Calculated properties

DFT (r2SCAN) predicts that orthorhombic AgCu5Sn2 (Pmm2, orthorhombic) (ε_biax = +0.8% in the (001) plane) has a mean atomic volume of 15.0 Å^3/atom.

PBE+D3(BJ) gives WMo2S6 (Cm) (+3% biaxial strain in the (001) plane) a longest center-to-vertex distance in the W coordination polyhedron of 2.420 Å and a lattice strain perpendicular to the (001) planes of -1.550 %.

PET-OMat-S (machine-learned potential) gives cubic Ag2Mg3Se4 (P-43m, cubic) a mean atomic volume of 25.9 Å^3/atom.

PET-MAD-S 1.6 (machine-learned potential) predicts that hexagonal Al4LaTi (P6/mmm, hexagonal) (+4.5% axial strain in the [11-20] direction) has a mean atomic volume of 20.7 Å^3/atom.

WC predicts that tetragonal ordered CoGa0.5Al0.5 (P4/mmm, tetragonal) (ε_biax = -0.8% in the (100) plane) has a near-Fermi-level density of states (DOS, window half-width ≈ 0.2 eV) of 0.527 states/eV per atom and a mean carrier speed at the Fermi energy of 2.543 10⁵ m/s.

PET-OMat-S (machine-learned potential) gives trigonal C2Na2Pd (P-3m1, trigonal) (ε_biax = +1% in the (0001) plane) a mean atomic volume of 18.9 Å^3/atom.

MACE-MPA-0 (machine-learned potential) predicts that rhombohedral COSc2 (R-3m, rhombohedral) has a mean atomic volume of 12.1 Å^3/atom.

MACE-MPA-0 (machine-learned potential) gives hexagonal AuBaBi (P63/mmc, hexagonal) a bulk modulus B of 36 GPa.

DFT-PBE predicts that orthorhombic O7TeZr4 (Pmm2, orthorhombic) (remark: doubtful: it includes the strain energy of another functional's geometry) has a formation energy of -2.98 eV/atom.

BLYP gives fluorite-type Al2Cu (Fm-3m, cubic) a lowest optical phonon frequency at Γ (imaginary shown as negative) of 242.4 cm-1.

optB88-vdW predicts that hexagonal CsMgCl3 (P63/mmc) has a mean atomic volume of 27.5 Å^3/atom.

DFT-PBEsol predicts that GeSi3O8 (C2/m) (at 4 GPa) has a longest center-to-vertex distance in the O coordination polyhedron of 1.884 Å and a relative volume change of -1.406 %.